Simulation summary

compound  symmetry  system  functional  remark  result  lab value
Sc$_7$InN$_8$  C2/m, #12  $\mathrm{Li_{i}}^{0}$ center, 32-atom simulation cell, with respect to the elemental phases  r2SCAN meta-GGA  doubtful: it includes the strain energy of another functional's geometry  defect formation energy 2.73 eV  -
Cd$_2$HgS$_2$Se(11$\bar{2}$0) surface  P3m1, #156  film thickness 4.3 Å  DFT (PBE)  -  surface energy per unit area 0.19 J/m^2  -
Hf$_2$NbZr$_2$N$_5$  C2/m, #12  -  DFT (PBE)  doubtful: the cell and its end members may not have kept one structure  mixing enthalpy with respect to C2/m Hf$_3$Zr$_2$N$_5$ and C2/m Nb$_3$Zr$_2$N$_5$ -10.74 meV per atom  -
WSiC$_2$  P3m1, #156  $\mathrm{C_{Si}}^{0}$ center (site 2 of 2), calculated in a cell of 32 atoms  DFT (PBE)  -  N(E) within ~0.4 eV of E$_F$ 0.355 states/eV per atom  -
CaMgSnPBr$_3$  Pmmm, #47  -  SCAN  -  enthalpy of formation -1.24 eV/atom  -
In6Se5S  Cm  -  SevenNet-0+D3(BJ) (machine-learned potential)  -  VRH shear modulus G 10.55 GPa; E$_{VRH}$ 28.27 GPa; Poisson's ratio (Voigt–Reuss–Hill average) 0.340  -
3R-InSe  -  ultrathin sheet, 1L nanosheet  DFT-LDA  -  cleavage energy 0.17 J/m^2  -
kyanite (Al$_2$SiO$_5$)  P$\bar{1}$, #2  $\mathrm{V_{Al}}^{0}$ center (site 4 of 4), 32-atom simulation cell, with respect to the elemental phases  MACE-MPA-0 (machine-learned potential)  -  defect formation energy 12.09 eV  -
In$_4$AlAs$_2$Sb$_3$(11$\bar{2}$0) surface  R3m, #160  film thickness 9.0 Å  HSEsol  -  calculated E$_g$^dir 1.264 eV  -
HfTiBrCl$_7$  P1, #1  -  PET-MAD-S 1.6+D3(BJ) (machine-learned potential)  -  K$_0$ 12 GPa  -
NaLaHf$_2$O$_6$  Imm2, #44  -  SevenNet-0 (machine-learned potential)  -  mean atomic volume 13.5 Å3/atom  -
NbVN$_2$(11$\bar{2}$0) surface  P$\bar{6}$m2, #187  film thickness 4.3 Å  DFT (PBE)  -  N(E) within ~0.2 eV of E$_F$ 0.890 states/eV per atom  -
TaMoC$_2$(11$\bar{2}$0) surface  P$\bar{6}$m2, #187  film thickness 8.9 Å  DFT (PBEsol)  -  surface energy per unit area 3.30 J/m^2  -
SrH$_4$O$_3$  Pmc2$_1$, #26  ultrathin sheet, 2-layer  PBE+D3(BJ)  -  average electron effective mass 0.52 mₑ  -
TiSi(100) surface  Cmmm, #65  film thickness 9.0 Å  r2SCAN meta-GGA  -  calculated bandgap energy 0.00 eV  bulk TiSi (Pnma): band gap 0 eV (metallic, no gap)
TiMo$_2$(010) surface  Fmmm, #69  film thickness 11.4 Å  r2SCAN+rVV10  -  N(E) within ~0.2 eV of E$_F$ 1.013 states/eV per atom  -
B$_4$PN$_3$  P$\bar{4}$3m, #215  -  GFN1-xTB (tight binding)  -  K$_0$ 293 GPa  -
HfZr2TaO8  I-42m  -  DFT (PBEsol)  doubtful: the cell and its end members may not have kept one structure  mixing enthalpy with respect to I$\bar{4}$2m HfZr$_3$O$_8$ and I$\bar{4}$2m HfTa$_3$O$_8$ 7.596 meV per atom  -
Cs$_2$AgBiCl$_6$ double perovskite  Fm$\bar{3}$m, #225  -  DFT (PBE)  -  unit-cell edge length a 10.94 Å  a = 10.777 Å (double perovskite)
BN  Fmm2  sheet, 1 layer  LAK  doubtful: it includes the strain energy of another functional's geometry  cleavage energy 0.16 J/m^2  -
Ge$_3$Si$_3$N$_8$  P$\bar{6}$, #174  $\mathrm{V_{N}}^{0}$ center (next to 1 Ge and 2 Si), calculated in a cell of 28 atoms  rVV10  -  calculated maximum bandgap in the neighbourhood of the Fermi energy 0.555 eV; calculated ε(lowest unoccupied) − ε(highest occupied) 0.000 eV  -
MoAsF  R3m, #160  ultrathin sheet, 1L nanosheet  DFT-LDA  -  enthalpy of formation -0.96 eV/atom  -
Hg$_3$Se$_2$Te(010) surface  Imm2, #44  film thickness 6.8 Å  SevenNet-l3i5 (machine-learned potential)  -  surface energy per unit area 0.15 J/m^2  -
PtNiGeSi  Pmc21  -  DFT-LDA  -  N(E) within ~0.2 eV of E$_F$ 0.240 states/eV per atom  -